Simulation summary

formula; system; method; remark; thermodynamic charge-state transition energy (0/-1) from the valence band top of Si0.5Ge0.5 [eV]
Ge vacancy (V_Ge) near the interface of a coherent Si0.5Ge0.5 film on Si(001); Si0.5Ge0.5 side of interface 1, d = 3.5 Å, NN = 2 Ge + 2 Si; HISS; "one site in one model; a nearby site is lower; a lower state of another sort isn't counted; the same calculation in HSE06 missed its lab check"; 0.48
a Si dangling bond (backed by two Si and one Ge) near the interface of HfO2/SiO2 on Si0.5Ge0.5(001) strained to Si; 0.6 Å into the Si0.5Ge0.5 from interface 1, the upper (001) face of Si0.5Ge0.5 against SiO2; TASK; "one site in one model; the same calculation in HSE06 failed its lab check on Si and SiC"; 0.07